First-principles data

formula, space group, case, expt., theory, remark, result
Pd, -, -1.6% uniaxial deformation along [111], unstrained Pd (Fm-3m): plasma energy 5.5 eV, DFT-r2SCAN, -, "density of states within about 0.2 eV of the Fermi level 2.100 states/eV per atom; mean Fermi velocity 2.987 10⁵ m/s; Drude plasma energy (mean over directions) 7.408 eV; Drude plasma energy (in the basal plane) 7.253 eV; Drude plasma energy (along c) 7.708 eV; resistivity times mean free path, ρλ (mean over directions) 4.381 10⁻¹⁶ Ω m²"
Zr3TiP2Se4, Pm, -, -, HSE06+D3(BJ), doubtful, density of states within about 0.2 eV of the Fermi level 0.294 states/eV per atom
GaAlBi2, R3m, -, -, vdW-DF, -, density of states within about 0.2 eV of the Fermi level 0.076 states/eV per atom
Sc2HfZn, P4/mmm, -, -, DFT-PBEsol, -, density of states within about 0.2 eV of the Fermi level 1.028 states/eV per atom; mean Fermi velocity 2.186 10⁵ m/s; shear modulus (Hill average) 43.55 GPa; Young's modulus (Hill average) 110.6 GPa; elastic constant C11 129.8 GPa; elastic constant C12 47.69 GPa